Computed values

α-cristobalite SiO₂(101) at a single-silanol coverage of 4.9 groups/nm², etch step (*O)3Si(OH) + HCOOH(g) → (*O)2Si(OCHO)(OH) + *OH (HCOOH breaking the Si-O back bond), 1.63 nm² cell; r²SCAN+rVV10; length of the new Si-O bond in the product: 1.67 Å; length of the new O-H bond in the product: 0.97 Å